Simulation summary

Calculations on trigonal Mo₄HfSe₉Te (P3m1) with rVV10 (remark: without LO-TO splitting) yield a highest zone-center phonon of 275 cm⁻¹.
With PET-OMAD-S (machine-learned potential), we obtain for Ca2LuWO6 (C2/m) (remark: without LO-TO splitting) a highest zone-center phonon of 752 cm⁻¹.
Calculations on cubic PdSi (Pm-3m) with DFT-HSE06 (remark: without LO-TO splitting) yield a highest zone-center phonon of 149 cm⁻¹.
With HSE06+D3(BJ), we obtain for SbBr3 (P-1) (remark: without LO-TO splitting) a highest zone-center phonon of 234 cm⁻¹.